We ran DFT-r2SCAN on an In atom (bonded to 5 O; 3.92 Å from the defect) at an O vacancy holding two H (charge +2; as one H on metal and a hydroxyl; the missing O was bonded to 2 In and 1 Ga; nearest metals Ga at 1.7 Å, In at 2.0 Å, In at 2.4 Å, Ga at 3.3 Å and Zn at 3.8 Å) in underdense amorphous InGaZnO<sub>4</sub> of density 4.75 g/cm³ (remark: not checked against measurements; a learned potential made the glass; without the cell's charged background, about 0.2 eV higher per unit of positive charge; with the core hole its sign may differ) and found that its initial-state In 1s binding energy relative to the average for indium in the defect-free film is -0.01 eV and its initial-state ΔBE(In 1s) vs. the same atom without the defect is -0.01 eV.